Computed values

| Compound | Space group | System | Method | Remark | Result |
|---|---|---|---|---|---|
| CsCu$_2$Br$_3$ (201) | No. 63 | - | r²SCAN+rVV10 | - | surface energy σ 0.25 J/m2 |
| Th$_3$PoO$_8$ (001) | No. 8 | - | r2SCAN meta-GGA | - | surface energy σ 0.83 J/m2 |
| TaNb$_6$Al (110) | No. 139 | - | r2SCAN meta-GGA | - | surface energy σ 2.28 J/m2 |
| Zn$_5$O$_8$H$_8$Br$_6$ | No. 2 | - | r²SCAN+rVV10 | - | bulk modulus K 29 GPa |
| BaAg2SiTe4 | I-42m | - | r2SCAN meta-GGA | - | mass per unit volume 5.72 g/cm^3; energy relative to competing phases 8 meV per atom; cohesion energy 3.32 eV atom⁻¹ |
| Mn$_2$Ge$_3$O$_8$ | No. 12 | - | r²SCAN+U | - | magnetization M 0.00 μ_B/atom |
| Ta3B8 | Fmmm | - | isotropic Eliashberg theory in r²SCAN | - | superconducting T$_c$ within the isotropic approximation to Eliashberg theory 0.0 K |
| TiV$_2$Mo$_6$ | No. 162 | - | revTPSS | - | formation energy -0.11 eV atom⁻¹ |
| BaPbHf2Se2S4 | Pmn21 | - | HSEsol | - | optical permittivity ε$_{opt}$ 8.95; min ω$_{opt}$(Γ) 40 1/cm; highest optical phonon frequency for q → 0 including the nonanalytic term 405 1/cm |
| Pm2GeO5 | P21/c | - | HSE06 hybrid DFT | 4f levels left out | calculated energy gap 5.67 eV |
| AlTiN$_2$ | No. 123 | - | r²SCAN+rVV10 | - | mass per unit volume 4.76 g/cm^3; energy relative to competing phases 257 meV per atom; cohesion energy 6.16 eV atom⁻¹; DOS(E$_F$) 0.25 per eV per atom |
| LiGaGeSi$_2$As$_2$ | No. 160 | temperature: 300, mass of: Li, mass: 23.0 | Boltzmann equation in PET-MAD, on a structure that the potential relaxed and DFT didn't, with Li's mass set to 23 | - | wave-like tunneling fraction of κ$_L$ at 300 K from the Boltzmann transport equation with a machine learning potential and one element's atomic mass altered 2.37 %; proportion of heat-carrying phonon scattering due to 4-phonon interactions at 300 K (Peierls-Boltzmann equation, machine-learning force field, one element assigned a different mass) 10.9 %; mean free path above which phonons carry half of the heat at 300 K (Boltzmann transport equation, machine-learned potential, altered mass for one element) 68.1 nm; κ$_{lat}$(300 K) along the a axis from the BTE with MLIP force constants and mass substitution on one element 15.15 W/(m·K); b-axis lattice thermal conductivity κ$_{lat}$ at 300 K with mass substitution on one element (machine-learned interatomic potential, phonon BTE) 15.15 W/(m·K); phonon thermal conductivity in the c direction at 300 K from the Boltzmann transport equation using a machine-learned interatomic potential, with one element's mass altered 4.42 W/(m·K) |
| ordered Ga$_{0.5}$Al$_{0.5}$I$_2$ | No. 19 | - | r2SCAN meta-GGA | - | formation energy -0.65 eV atom⁻¹ |
| NaAgGaAlO$_4$ | No. 7 | - | r²SCAN+rVV10 | - | splitting between the lowest and next conduction bands at the conduction band minimum 3.86 eV; minimum splitting between the top two valence bands near the VBM 0.01 eV; m$_h$* along the lightest direction 0.99 mₑ; m$_h$* along the heaviest direction 8.61 mₑ; energy separation between the VBM and the opposite-spin valence band edge 0.00 eV; vertical energy spacing from the valence band edge to the next band below 0.12 eV |
| Nb$_4$Mo$_2$C$_5$ | No. 12 | - | r2SCAN meta-GGA | - | magnetization M 0.00 μ_B/atom |
| orthorhombic silicon diarsenide | - | - | r2SCAN meta-GGA | - | magnetization M 0.00 μ_B/atom |